Calculations on monoclinic KCrSnS₄(001) (No. 6) with r²SCAN yield a surface energy of 0.26 J/m².
With r²SCAN, we obtain for cubic NiIrSi(311) (No. 216) (no spin) a surface energy of 2.40 J/m².
Calculations on the (11-20) surface of WCo3 (P-6m2) with r²SCAN yield a surface energy of 2.17 J/m².
Calculations on monoclinic Sc₂GeO₅(111̄) (No. 15) with r²SCAN+rVV10 yield a surface energy of 1.28 J/m².
Calculations on tetragonal MgNiIn₄(114) (No. 140) (no spin) with r²SCAN+rVV10 yield a surface energy of 0.82 J/m².
With r²SCAN, we obtain for cubic Ta(110) (No. 229) a surface energy of 2.57 J/m². In the lab, Ta (bcc, Im-3m) shows a mean surface energy of 2.9 J/m² (value for 0 K).
With r²SCAN+rVV10, we obtain for the (100) surface of Mg3SbN (Pm-3m) a surface energy of 1.20 J/m².
With r²SCAN, we obtain for orthorhombic Sr₃Pd₂As₃(010) (No. 63) a surface energy of 0.64 J/m².
With r²SCAN, we obtain for monoclinic Pd₄AuB(311̄) (No. 12) a surface energy of 1.54 J/m².
With PBEsol, we obtain for hexagonal Sc₅MgIn₃(112̄2) (No. 193) a surface energy of 1.34 J/m².
With r²SCAN+rVV10, we obtain for tetragonal NaSn₃Se₄(100) (No. 139) a surface energy of 0.32 J/m².
Calculations on tetragonal Cu₄MnTe₄(111) (No. 121) with r²SCAN yield a surface energy of 0.37 J/m².